Calculated properties

formula  space group  theory  result
IrRb2Te3O12  C2/m  r2SCAN  net moment 0.06 μB per atom
Ni8ZrYB2  P6/mmm  r2SCAN  field gradient Vzz (B) -0.65 ×10²¹ V/m²; field gradient's asymmetry (B) 0.00; quadrupole coupling size (B) 0.642 MHz; highest NQR line (B) 0.321 MHz